MgCdGe2As4 (I-4) by the study of doping limits (r2SCAN+rVV10, against HSE06's band edges) => E_CBM − E_pin for n-type doping -0.11 eV, E_F − E_V at the p-type doping limit 0.06 eV, higher of the two doping limits, each measured into the gap from its band edge 0.06 eV
GeSb2Se4 (R3m) by the study of doping limits (r2SCAN+rVV10, against HSE06's band edges) => E_CBM − E_pin for n-type doping 0.47 eV, E_F − E_V at the p-type doping limit 0.07 eV